First-principles data

Crystal & Space group & Case & experimental value & Functional & Remark & Calculated band gap E$_{g}$ [eV] \\
\hline
monoclinic Pt$_{3}$Se$_{4}$S$_{2}$ & C2/m & - & - & HSE06+D3(BJ) & - & 0.40 \\
MgAl2O4 & Cmcm & - & - & r2SCAN meta-GGA & - & 6.17 \\
hexagonal ScAlCO & P6$_{3}$mc & -1.6% uniaxial strain along [1-100] & - & DD-RSH-CAM & - & 2.31 \\
tetragonal Pb$_{2}$Fe$_{2}$OS$_{2}$F$_{2}$ & I4/mmm & at 4 GPa & - & HISS & doubtful & 2.23 \\
cubic Li$_{6}$AsO$_{5}$I & F$\bar{4}$3m & - & - & HSE06 hybrid DFT & - & 5.34 \\
Ti8Mo2NiPt & I4/mmm & +1.5% biaxial strain in the (100) plane & - & HSE06 hybrid DFT & - & 0.00 \\
AuSr$_{2}$N & R3m & - & - & evGW0@r2SCAN & - & 0.91 \\
trigonal Ba$_{3}$CaTa$_{2}$O$_{9}$ & P$\bar{3}$m1 & +1.5% shear strain between [1-100] and [11-20] & - & DSH & - & 6.12 \\
rhombohedral FrRuF$_{6}$ & R$\bar{3}$ & - & - & HSE06 hybrid DFT & - & 3.83 \\
tetragonal ZrGeO$_{4}$ & I4$_{1}$/a & +4.5% biaxial strain in the (001) plane, other dimensions held & - & DFT (PBEsol) & - & 3.20 \\
orthorhombic Y$_{2}$S$_{2}$Se & Immm & - & - & HSE06 hybrid DFT & - & 2.77 \\
hexagonal AgCu$_{2}$Al & P$\bar{6}$m2 & - & - & r2SCAN meta-GGA & - & 0.00 \\
trigonal Sc$_{2}$PtGa$_{3}$ & P3m1 & - & - & HISS & - & 0.00 \\
rhombohedral MgCd$_{3}$S$_{2}$Se$_{2}$ & R3m & -1% biaxial strain in the (0001) plane & - & DSH & - & 1.16 \\
cubic ScAuIn & F$\bar{4}$3m & - & - & LAK & - & 0.00 \\
orthorhombic ZrV$_{3}$C$_{4}$ & Pmm2 & - & - & HSE06 hybrid DFT & - & 0.00 \\
tetragonal BaCaW$_{2}$O$_{8}$ & I$\bar{4}$m2 & on the lattice of BaSrW2O8 & - & DSH & - & 8.37 \\
CuAgAl2Br8 & C2 & - & - & DD-RSH-CAM & - & 6.22 \\
cubic BaF2 & Fm-3m & - & band gap = 11.0 eV (cubic fluorite) & DD-PBE0 & - & 11.38 \\
rhombohedral Ca$_{2}$AlTaO$_{6}$ & R$\bar{3}$ & - & - & DFT (PBEsol) & - & 4.19 \\
Cu2CrS4 & I-42m & at 4 GPa & - & HSE06 hybrid DFT & - & 1.13 \\
CdAgCl3 & P-31m & - & - & evGW0@r2SCAN & - & 4.54 \\
orthorhombic Cs$_{2}$PdS$_{2}$ & Immm & - & - & r2SCAN meta-GGA & - & 1.28 \\
Mo6PtAl & Pm-3 & - & - & WC & - & 0.00 \\
rhombohedral Mg$_{2}$TiNbO$_{6}$ & R3 & - & - & DFT (PBEsol) & - & 0.00 \\
Al4Se3S & Cm & - & - & DD-r2SCANH & - & 2.43 \\
Ti4C3 & Cmmm & - & - & WC & - & 0.00 \\
zinc blende MgSe & - & - & band gap = 4.05 eV (zinc blende, 300 K) & SCAN & - & 3.33 \\
cubic Ta$_{2}$MoIr & Fm$\bar{3}$m & on the lattice of Ta2NbIr & - & HSE06 hybrid DFT & - & 0.00 \\
trigonal Zr$_{2}$RuN$_{3}$ & P$\bar{3}$m1 & - & - & HSE06 hybrid DFT & - & 0.00 \\
hexagonal Ba$_{2}$Ag$_{2}$AsSb & P$\bar{6}$m2 & - & - & v2-sregTM & - & 0.00 \\
orthorhombic AlB$_{2}$PAs$_{2}$ & Imm2 & -2% uniaxial strain along [010] & - & evGW0@r2SCAN & - & 1.33 \\